[r²SCAN] tetragonal AlCo4Ti5(101) in P4/mmm, tetragonal, 8.5 Å film (remark: doubtful): magnetic moment per atom = 0.50 Bohr magnetons per atom
[r2SCAN+SOC] hexagonal IrBa in P63/mmc, hexagonal, Vac_Ir (q = 0) defect (site 2 of 2), 32-atom cell: electronic density of states near the Fermi level (within about 0.4 eV) = 1.084 states/eV per atom
[r²SCAN] trigonal Al3Pt2 in P-3m1, trigonal, Mg_Pt defect, 1 in 18: substitutional energy = 3.28 eV
[MACE-MPA-0 (machine-learned potential)] NbPtS4 in P-3m1, Cl substituting for S (next to 3 Nb), 1 in 16 (remark: doubtful: it includes the strain energy of another functional's geometry): substitutional energy = -0.98 eV
[r2SCAN+SOC] tetragonal Zn3Zr2Hf(110) in P4/mmm, tetragonal, 7.0 Å film: electron work function = 4.26 eV
[r²SCAN] orthorhombic BaTeI(010) in Immm, orthorhombic, 9.7 Å film: surface energy γ = 0.14 J m-2
[HSE] MoN in P63/mmc, Sr substituting for Mo (site 1 of 2), 1 in 16: substitutional energy = 1.97 eV
[HSE] tetragonal Rh2SrSiGe(110) in P4/nmm, tetragonal, 8.5 Å film: electronic density of states near the Fermi level (within about 0.2 eV) = 0.350 states/eV per atom
[r²SCAN] tetragonal ZnLaSi in I-4m2, tetragonal, Vac_La (q = 0) defect (next to 8 Si and 4 Zn), 30-atom cell: avg. 1NN radial relaxation around the defect (+ outward, − inward) = 0.031 angstrom, maximum displacement of a host atom from its unrelaxed position = 0.078 angstrom
[MS1] trigonal YSb4Te7 in P-3m1, trigonal, Bi_Sb defect (3-fold site), 1 in 12 (remark: doubtful: it includes the strain energy of another functional's geometry): substitutional energy = -0.20 eV
[GGA-PBEsol] trigonal CuMgS2(11-20) in P3m1, trigonal, 7.6 Å film: surface energy γ = 0.49 J m-2
[GGA-PBEsol] Co4CaAs2, (100)-cut slab, about 14 Å thick (on the ordered crystal's own axes), with Sb for the outermost As (remark: doubtful): magnetic moment per atom = 0.33 Bohr magnetons per atom